Calculated properties

## YPt<sub>5</sub>Pd<sub>2</sub> (space group Pbam), Zn<sub>Pd</sub> center, 1 of 8 replaced
MACE-MPA-0 (machine-learned potential) results
substitution energy: -0.68 eV

## Y<sub>10</sub>Sn<sub>3</sub>As<sub>3</sub> (space group P-62m), Sn<sub>As</sub><sup>0</sup> center, 32-atom supercell
r²SCAN+D3(BJ) results
mean density of states in a window of roughly ±0.4 eV centred on E<sub>F</sub>: 0.634 states/eV per atom

## Y4Ge2N (space group I4/mmm), (001) surface, 7.5 Å film
optB88-vdW results
WF: 2.89 eV

## CaAg<sub>2</sub>Se<sub>2</sub>(11-20) (space group P-3m1), 4.3 Å slab
r²SCAN+D4 results
calculated electronic band gap: 1.58 eV